crystal	symmetry	theory	phonon energy ħω below which 50% of the resistivity ρ(77 K) arises [meV]
InAg2Mg	#225	DFT (r2SCAN)	6.5